Compound & Symmetry & System & Functional & Remark & Result \\
\hline
c-[C(CH$_{2}$CH$_{3}$)(O)CHCCHCH]* → CH$_{3}$CH$_{2}$C(O)CHCCHCH* on Ir(211) & - & - & rev-vdW-DF2 & - & d$_{TS}$(C–C) of the breaking bond 2.20 Å; TS imaginary mode frequency with a frozen slab (absolute value) 469 cm-1; Bader charge on the adsorbate in the transition state (net) -0.64 e; ΔZPE‡ (forward) -0.08 eV \\
CCHCHCHCCHCHC on the (111) surface of rhodium & - & - & rev-vdW-DF2 & this method missed its lab check & formation energy relative to CH$_{4}$(g) and H$_{2}$(g) 7.41 eV \\
hydroxylated monoclinic ZrO$_{2}$(001) with 7.5×10¹⁴ cm⁻² bridging OH groups & - & reaction O-H* + Zr(NEtMe)4 → O-Zr(NEtMe)3* + HNEtMe (first ligand exchange), cell cross-section 1.07 nm² parallel to the surface & HSE06-D3(BJ)//r2SCAN+rVV10 & r2SCAN+rVV10 missed its lab check on barriers & overall energy barrier including desorption (largest rise from any state to a later one) 0.91 eV \\
sellaite (magnesium fluoride) & - & Si atom occupying a F lattice site ($\mathrm{Si_{F}}$) & DD-RSH-CAM & a charge may not be stable & luminescence band width at 300 K for capture of a hole by the defect with charge +2 1.08 eV \\
bare Mo(110) & - & reaction InMe3 → InMe2* + Me* (InMe3 = trimethylindium) at a full inhibitor layer of (dimethylamino)trimethylsilane (bound by SiMe3(NMe2) → SiC5H14N* + ½ H2; 2.0 per nm²), 1.54 nm² cell & optB88-vdW//r2SCAN+rVV10 & not checked against measurements; other bonds change too; the inhibitors move aside, over an unknown barrier & final-state energy with products adsorbed, relative to reactants at infinite separation -1.80 eV \\
amorphous SiO$_{2}$ with a surface F density of 4.1 nm⁻² & - & (dimethylamino)trimethylsilane adsorbed, lateral cell area 1.45 nm², under 10 Pa of gas & transition-state theory on r2SCAN+rVV10 & not checked against measurements; one patch of a glass that a learned potential made; the slab has a lower form & common logarithm of the fraction of sites occupied by the intact molecule at equilibrium at 250 °C, disregarding reactions -8.4 \\
bare (111) face of copper & - & reaction Co(CO)3(NO) → Co(CO)3* + NO*, cell footprint 0.88 nm² & RPBE//r2SCAN+rVV10 & not checked against measurements; a structure isn't fully relaxed & final-state energy with products adsorbed, relative to reactants at infinite separation 0.70 eV \\
gaseous phosphorus trifluoride (PF3) & - & P atom (bonded to 3 F), molecule in vacuo & r2SCAN+rVV10 & - & P-F bond distance 1.57 Å \\
prereaction complex for the ligand exchange SiCl(CH$_{3}$)$_{3}$(g) + BH$_{3}$(g) → SiH(CH$_{3}$)$_{3}$(g) + BH$_{2}$Cl(g) & - & calculated as a singlet & ωB97X-D3(BJ) & - & B-Cl bond distance (bond that forms during the reaction) 2.23 Å; Mayer bond order (MBO) of the B–Cl bond created during the reaction 0.42 \\
the reaction CH3C(O)CHC(CH2)O* → CH3CCHC(CH2)O* + O* on Al/Co-terminated CoAl(110) & - & - & harmonic transition-state theory on optB88-vdW//rev-vdW-DF2 & the same calculation in rev-vdW-DF2 missed its lab check on barriers; the program warned about an electronic state & log10 of the forward rate coefficient in s⁻¹ at 200 °C 6.2; log10 of the forward rate coefficient in s⁻¹ at 300 °C 7.4; log10 of the forward rate coefficient in s⁻¹ at 400 °C 8.3; log10 of the site-normalized backward rate constant in s⁻¹ at unit coverages, 300 °C 3.6 \\
am-InGaZnO$_{4}$ & - & O atom (bonded to 1 In, 1 Ga and 2 Zn at 1.86 to 2.18 Å), sample 3, generated by quenching, no defect introduced & r2SCAN with semicore states & such values missed their lab check; a learned potential made the glass & electric quadrupole coupling constant C_Q of the O-17 nucleus -2.05 MHz \\
amorphous Al$_{2}$O$_{3}$ film surface with an areal OH density of 7.2/nm² & - & reaction O-H* + HfCl4 → O-HfCl3* + HCl at a full inhibitor layer of (dimethylamino)trimethylsilane (bound by SiMe3(NMe2) + H* → SiC3H9* + C2H7N; 2.7 per nm²), less one molecule per cell,, cell footprint 1.11 nm² & r2SCAN+rVV10 & one patch of a glass that a learned potential made; the slab has a lower form & transition-state Bader charge of the reacting H atom 0.41 e; transition-state Bader charge of the reacting Hf atom 2.53 e; transition-state Bader charge of the reacting Cl atom -0.47 e \\
ordered In$_{0.125}$Al$_{0.875}$N & Cm & Si atom occupying an In lattice site ($\mathrm{Si_{In}}$), chemically ordered alloy & r2SCAN with HSE06 band edges & this method missed its lab check & most positive stable charge state 1 e; lower end of the stable charge-state range 0.00 e \\
the gas-phase reaction Ru(PhEt)(chd) → Ru(PhEt) + chd & - & PhEt: ethylbenzene, chd: 1,3-cyclohexadiene & rev-vdW-DF2//PBE0-D3(BJ) & not checked against measurements & 298 K enthalpy of reaction 373.2 kJ/mol \\
amorphous indium zinc oxide with an atomic In:Zn ratio of 1:1 & - & O atom (bonded to 3 In and 1 Zn; to 1 In and 3 Zn without the defect; 1.48 Å from the defect) at interstitial H (charge -1; as a hydroxyl; nearest metals Zn at 2.0 Å, In at 2.4 Å, In at 2.7 Å, In at 2.7 Å and In at 3.0 Å) & r²SCAN & not checked against measurements; a learned potential made the glass; metals trap two of the electrons, and in HSE06 such forms are almost never as stable as charge +1; without the cell's charged background, about 0.2 eV higher per unit of positive charge; with the core hole its sign may differ & ΔE$_{B}$(O 1s, initial state) with respect to the pristine-film O average -0.58 eV; initial-state O 1s core-level shift (CLS) from the same atom's binding energy in the pristine structure -1.00 eV \\
2H-aluminum nitride & - & Si interstitial defect ($\mathrm{Si_{i}}$), charge state +4, free-carrier scattering neglected, directionally averaged & HSE06 (partly with r2SCAN force constants) + T-matrix and Boltzmann transport & the same calculation in r2SCAN missed its lab check on dopants that give free carriers; the defect's scattering is probably a little low; rough, as an atom is too loosely held to be harmonic & number density of defects degrading the 300 K lattice thermal conductivity by 10% 2.8e+18 cm⁻³; number density of defects degrading the 300 K lattice thermal conductivity by 50% 3.6e+19 cm⁻³ \\
near-interface trivalent carbon defect (C in place of a top-layer Si, bound to three C) in model 4 of the polar-face SiO$_{2}$/4H-SiC stack & - & 0.9 Å into the 4H-SiC from interface 1, the Si face, (0001), of 4H-SiC against SiO2, total charge -1, reaction: C-H + H in a bond of the channel → bare C + H2 & r²SCAN & one path at one site in one model; the bonds that change differ from those named; only H's modes are counted; the same calculation in HSE06 missed its lab check & change in forward barrier height due to zero-point energy, for hydrogen -0.211 eV; zero-point correction to the forward migration or reaction barrier for ²H -0.149 eV; zero-point energy correction to the reverse barrier for hydrogen -0.021 eV; ΔZPE of the reverse barrier with deuterium -0.015 eV; ZPE correction to the reaction energy (H) -0.189 eV; zero-point energy contribution to ΔE of reaction, with deuterium -0.134 eV \\
bare (0001) face of ruthenium & - & reaction C4H7O* + H2O → butanal + OH* at a full inhibitor layer of butanal (bound by butanal → C4H7O* + ½ H2; 3.8 per nm²), cell footprint 1.57 nm² & rev-vdW-DF2//r2SCAN+rVV10 & r2SCAN+rVV10 missed its lab check on layers' densities and losses; includes a rearrangement of the surface & activation barrier relative to the adsorbed state 0.54 eV \\
amorphous indium gallium zinc oxide with an atomic ratio of In:Ga:Zn = 1:3:6 & - & O atom (bonded to 2 Ga and 1 Zn; 2.87 Å from the defect) at an O vacancy holding one H (charge +1; as H on metal; the missing O was bonded to 1 In, 2 Ga and 1 Zn; nearest metals Ga at 1.8 Å, Zn at 1.9 Å, In at 2.6 Å, Ga at 2.9 Å and Ga at 3.3 Å) & LAK on r2SCAN geometries & such values missed their lab check; a learned potential made the glass; includes a lasting rearrangement of the glass & electric quadrupole coupling constant C_Q of the O-17 nucleus 4.80 MHz \\
rhombohedral barium titanium oxide & R3m & K interstitial defect ($\mathrm{K_{i}}$) & r2SCAN with HSE06 band edges & a lower state may be missing; a further charge may be stable & only stable charge state q 1 e \\
c-silicon & - & In–In complex ($\mathrm{In_{Si}}$–$\mathrm{In_{Si}}$), charge 0, atom: Si with 3 Si at 2.33 to 2.36 Å and 1 In at 2.49 Å, 2.5 Å from the defect & HSE06 ΔSCF on r2SCAN geometries & such values missed their lab check; one k-point can split like atoms by about 0.3 eV; the frozen core may make Si's shifts 10 to 20% too large & Si 2p core-level shift (CLS) referenced to the ideal bulk crystal -0.36 eV \\
(111)-oriented CoSi$_{2}$ with a bare surface ending in the atomic planes Si, Co, Si & - & Xe atom (no bond to the surface) of reacted XeF2 (split into Xe (with no bond to the surface) and 2 × F (on Si)), θ = 0.91 nm⁻² & r2SCAN on r2SCAN+rVV10 geometries & other products may be lower & ground-state Bader charge of Xe 0.02 e; Bader charge of Xe with the core hole (hole charge included) 0.91 e; change in adsorbate Bader electron population from the ground state to the core-hole state (overestimates electron transfer) 0.18 \\
an N dangling bond (backed by three Al) with added H near the interface of Al2O3 on Al0.25Ga0.75N(0001) & - & 1.3 Å into the Al0.25Ga0.75N from interface 2, the N face, (000-1), of Al0.25Ga0.75N against Al2O3 & HSE06 & one site in one model; a lower structure may be missing; not checked against measurements & defect passivation energy with a reservoir of H$_{2}$ molecules and a mid-gap Fermi level in Al$_{0.25}$Ga$_{0.75}$N (negative for an exothermic reaction) -2.20 eV \\
the aqueous cleavage of the Ge-H bond of GeH(GeH3)2-H (a cluster model of germanium) by HF & - & 1 further explicit water, etchant at 1 mol/L, direct path with no adduct & ωB97M-V/SMD//B3LYP-D4 & this method missed its lab check; ωB97M-V's barriers for Ge and SiGe are far above those from measured etch rates & Δ‡G at 25 °C (greatest increase from the reactants or any preceding local minimum) 159.8 kJ/mol; log10(k$_{Eyring}$/s⁻¹) per bond at 25 °C with 1 mol/L etchant -15.2; base-10 logarithm of the second-order rate constant per bond in L/(mol·s) from the Eyring equation at 25 °C and infinite dilution -15.2 \\